At the PBEsol on HSE06 geometries level, the carbon-carbon pair (C_{N}–C_{N}) in sinoite (disilicon dinitride oxide) (charge 0, spin 1, about C1 symmetry, nucleus: N with 3 Si at 1.72 to 1.73 Å, 2.83 Å from the atom with the most spin) shows an isotropic ¹⁴N hyperfine coupling a of 3.66 MHz, an axial ¹⁴N hyperfine coupling b (A∥ = a + 2b) of 1.00 MHz, a quadrupole coupling eQVzz/h of ¹⁴N of -1.94 MHz and a net spin on the atom (in its Voronoi cell) of 0.041 electrons. According to GGA-PBEsol, the band of the bend of CH bonded to two C and Ru (the 4th highest in wavenumber of 4 such; 6 modes per cell) at the reacting site before the step O-H* + O-Ru(C5H5)* → (O)2Ru* + CpH (earlier: RuCp2 binds at O-H and loses Cp as CpH) on amorphous SiO₂ slab bearing 4.1 OH per square nanometer of surface (cell area 1.5 nm²) (remark: not checked against measurements; one small patch, and a learned potential made the glass; rough, from few k-points) has an infrared intensity (per cell, summed over both in-plane directions) of 210 km/mol. According to r²SCAN ΔSCF on r²SCAN+rVV10 geometries, a C atom (in CH3; bonded to 3 H, and to 3 W of the surface) of the adsorbed product of the step InMe3 → InMe2* + Me* on half-monolayer (2×1) phase of O in triply coordinated sites on W(110) (adsorbed at a surface density of 0.88 × 10¹⁴ per cm²) (remark: not checked against measurements; the product may have lower forms) has a core-level C 1s binding-energy shift (relative to C bonded to 3 H and In in gaseous InMe3, after adding the adsorbate-free surface's work function) of -0.33 eV, an initial-state part of the C 1s shift (relative to C bonded to 3 H and In in gaseous InMe3, after adding the adsorbate-free surface's work function) of 2.22 eV and a final-state (screening) part of the C 1s shift (relative to C bonded to 3 H and In in gaseous InMe3, after adding the adsorbate-free surface's work function) of -2.55 eV. At the r²SCAN+rVV10 level, a free-standing (010) film of 6 cation layers cut from non-polar orthorhombic (Pbcn) HfO2 (indexed on a 4.9 × 5.7 × 5.2 Å cell, with 1 H2O taken up on each face per 25 Å² cell) (remark: not checked against measurements; it may have no barrier to the lower form; only metastable) shows a mean cation Bader charge in cation layer 1 (counted from the surface, mean of both faces) of 2.62 e, a mean cation Bader charge in cation layer 2 (counted from the surface, mean of both faces) of 2.66 e and a mean cation Bader charge in cation layer 3 (counted from the surface, mean of both faces) of 2.66 e. At the r²SCAN+rVV10 level, Ge(111):H with one H on every top-layer Ge atom, after uptake of 4.8 HCl per nm² (1.25 nm² surface cell) (remark: a rebuilt layer, which a real surface needn't reach) shows a mean Bader charge (added H bonded to 1 Ge) of -0.28 e and a mean H-Ge bond length (added H bonded to 1 Ge) of 1.527 Å. At the RPBE//rev-vdW-DF2 level, the reaction Ni(CH2CHCH2)(Cp)* → Ni(CH2CHCH)(Cp)* + H* on Ni-terminated δ-Ni2Si(100) (axes b < a < c) (remark: an adsorbate's ring lies on the surface, and has nearly left its metal) shows an activation barrier from the adsorbed reactant of 0.53 eV. According to r²SCAN+rVV10, the etch step F2(g) → F (on a further Si) + F (on the site's neighbour Si), with the surface's P-Si and Si-Si parted (the first reaction of F2 near the Si-Si back bond of (*Si)2(*SiF)SiF; doped with P; P in place of a subsurface Si, two bonds from the site) on Si(100)-(2×1), with one F on each dimer atom (1.18 nm² cell) (remark: a state is metallic, and so sensitive to the k-mesh; for very heavy doping, and the dopant's effect is uncertain by about 0.1 eV) has a zero-point correction to the reaction energy (from the separated reactants to the product) of 0.06 eV. At the rev-vdW-DF2 level, an ordered monolayer of the aminosilane C12H29NSi (O-H* + R-SiMe2(NMe2) → O-SiMe2R* + HNMe2, R = octyl) on hydroxylated monoclinic ZrO2(-111), with 4.5 bridging OH per nm² (2.25 molecules per nm², 1 per cell) (remark: this kind of calculation missed its lab check; such changes were mostly too negative; includes a rearrangement of the surface) shows a change in work function on coating (the step in the vacuum level, with no band bending) of 0.15 eV. At the rev-vdW-DF2 level, the dissociation of Mo(NH₃)P(PF₃)₃* into MoP(PF₃)₃* and NH₃* on Mo/N-terminated β-Mo₂N(001) (remark: this method missed its lab check) shows an activation barrier from the adsorbed reactant of 0.18 eV. According to CCSD(T)//ωB97X-D3(BJ), the silylation channel of the gas-phase SiF₄ + SiH₂Cl₂ reaction leading to SiHCl₂SiF₃ + HF (remark: not checked against measurements) has an activation enthalpy at 298 K (from separated reactants, singlet path) of 323.8 kJ/mol. According to r2SCAN meta-GGA, a free-standing 0.62 nm thick (110) film of Al-Sc compound Al₂Sc (space group Fd3̄m, No. 227) (5-layer slab, Al-terminated on both sides) (remark: magnetic here, unlike the bulk, perhaps spuriously) has a relaxed interlayer spacing (layers 1 and 2 from the top) of 1.181 Å, a relaxed interlayer spacing (layers 2 and 3 from the top) of 1.434 Å and a relaxed interlayer spacing (layers 3 and 4 from the top) of 1.434 Å. According to PBE0-D3(BJ)//ωB97X-D3(BJ), the ligand swap between (cod)Pt(CH₃)₂ and Al(CH₃)₂Cl in the gas phase, forming (cod)Pt(CH₃)Cl + Al(CH₃)₃ (cod: 1,5-cyclooctadiene) (remark: not checked against measurements; the saddle lies below the separated products; part of the path wasn't followed, so the barrier may be higher) has a transition-state enthalpy at 298 K (relative to the separated reactants, singlet path) of -2.4 kJ/mol.